Computed values

NbCo (P4/mmm) was studied in BEEF-vdW, where its calculated band gap equals 0.00 eV.
Within PBEsol+D3(BJ), tetragonal In3Al2N5 (I-4m2, no. 119) is found to have a volume of 13.0 Å³/atom.
Ti3SSe3Te2 (P3m1) was studied in rVV10, where its lowest optical phonon at the zone centre (negative if imaginary) equals 21.29 cm⁻¹.
orthorhombic SiGeN2 (Pmn21, no. 31) was studied in DFT-r2SCAN, where its formation energy equals -0.53 eV/atom.
orthorhombic Cs2TiSe3 (Cmcm, no. 63) (biaxially strained by +1% in the (010) plane) was studied in SG4, where its volume equals 34.4 Å³/atom.
Within r2SCAN+D3(BJ), CuSiSO2 (Pmc21) is found to have a lattice constant a of 2.908 Å, a density of 3.672 g/cm³, a mean distance to the nearest neighbour of 1.804 Å, a shortest distance from O to its first shell of neighbours of 1.601 Å and a longest distance from O to its first shell of neighbours of 1.661 Å.
CaZrIr2 (P4/mmm) (-3% biaxial strain in the (001) plane) was studied in MACE-MPA-0 (machine-learned potential), where its energy relative to the unstrained cell equals 19.77 meV/atom and its mean in-plane stress, positive in tension equals -5.484 GPa.
Within HSE06+D3, ZrS2Br2 (C2/m) (+1% biaxial strain in the (001) plane) is found to have a calculated smallest direct gap of 2.416 eV, an energy relative to the unstrained cell of 1.242 meV/atom and a mean in-plane stress, positive in tension of 0.797 GPa.
trigonal MnHgS2 (P3m1, no. 156) was studied in DFT-r2SCAN, where its magnetic moment equals 1.25 μB/atom.
monoclinic Hf2TiS5Se (Cm, no. 8) was studied in r2SCAN+D3(BJ) (remark: without LO-TO splitting), where its highest zone-center phonon equals 344 cm-1.
tetragonal SrNbNO2 (I4cm, no. 108) was studied in DFT-r2SCAN, where its lattice constant a equals 5.577 Å, its lattice constant c equals 8.627 Å, its density equals 5.608 g/cm³ and its mean distance to the nearest neighbour equals 2.049 Å.
hexagonal Ag3Al5 (P-6m2, no. 187) was studied in DFT-PBEsol (remark: doubtful), where its density of states within about 0.2 eV of the Fermi level equals 0.338 states/eV per atom.
Within DFT (LDA), monoclinic Rb2H2S (C2/c, no. 15) is found to have a volume of 21.1 Å³/atom.
Within r2SCAN+rVV10, V4C3 (Cmmm) is found to have a density of states within about 0.2 eV of the Fermi level of 0.571 states/eV per atom.
Within HSE06+BSE, monoclinic AlTaO4 (P2/c, no. 13) is found to have a binding energy of the lowest direct exciton of 0.952 eV, an energy of the lowest bright exciton of 4.700 eV and a refractive index at 589 nm with excitons of 2.127.
Within DFT-r2SCAN, trigonal GaAl3As2Sb2 (P3m1, no. 156) (remark: doubtful: differences from other cells or methods may come from unequal k-meshes, smearings or other settings) is found to have a lowest optical phonon at the zone centre (negative if imaginary) of 44.93 cm⁻¹.
cubic ZnO2 (Pa-3, no. 205) was studied in MACE-MPA-0 (machine-learned potential), where its volume equals 10.3 Å³/atom.
Hf3ZrRu4Sb4 (P-43m) was studied in PET-MAD-S 1.6 (machine-learned potential), where its formation energy equals -0.61 eV/atom.
Within PET-OMat-S (machine-learned potential), tetragonal EuMnCoP2 (I-4m2, no. 119) is found to have a volume of 15.6 Å³/atom.
Within HISS, Cu2HgSiSe4 (I-42m) is found to have a volume of 22.5 Å³/atom.
Within DFT-HSE06, Co3Si (Fm-3m) is found to have a calculated band gap of 0.00 eV. In the lab, Co3Si (phase not stated) shows a band gap of 0 eV (metallic, no gap).
Within BEEF-vdW, rhombohedral La2PtTe (R-3m, no. 166) is found to have a formation energy of -1.37 eV/atom.
tetragonal BaIr2Si2 (I4/mmm, no. 139) was studied in DFT-r2SCAN, where its density of states within about 0.2 eV of the Fermi level equals 0.213 states/eV per atom, its Drude plasma energy (mean over directions) equals 3.362 eV, its Drude plasma energy (in the basal plane) equals 2.872 eV, its Drude plasma energy (along c) equals 4.171 eV, its resistivity times mean free path, ρλ (mean over directions) equals 29.77 10⁻¹⁶ Ω m² and its resistivity times mean free path, ρλ (in the basal plane) equals 35.85 10⁻¹⁶ Ω m².
trigonal In5AlP4As2 (P3m1, no. 156) was studied in GFN1-xTB (tight binding), where its bulk modulus equals 64 GPa.
Within SevenNet-l3i5 (machine-learned potential), rhombohedral FePb3SeTe3 (R3m, no. 160) (remark: not the ground state) is found to have a bulk modulus of 36 GPa.
Mg2Y2LuIn (P-3m1) was studied in PET-OMAD-S (machine-learned potential), where its lowest optical phonon at the zone centre (negative if imaginary) equals 68.03 cm⁻¹.
Within DFT-PBEsol, monoclinic Mg2AlGaAs2O2 (Pc, no. 7) is found to have a calculated band gap of 0.97 eV.
Sr4CdHgAs4 (Cm) (-0.5% biaxial strain in the (001) plane) was studied in PET-OMat-S (machine-learned potential), where its volume equals 29.4 Å³/atom.
Within DFT (LDA), orthorhombic Y2IrSi (Amm2, no. 38) is found to have a formation energy of -0.89 eV/atom.
tetragonal SiGeS4 (I41/a, no. 88) was studied in MACE-MPA-0+D3(BJ) (machine-learned potential), where its bulk modulus equals 23 GPa.
Within DFT-PBEsol, rhombohedral Mg2Pb3 (R-3m, no. 166) (+3.6% [0001]/[11-20] shear strain) is found to have a calculated band gap of 0.00 eV.
Within DFT-r2SCAN, In4P2AsSb (I-4) is found to have a hole mass (harmonic mean over directions) of 0.086 m_e.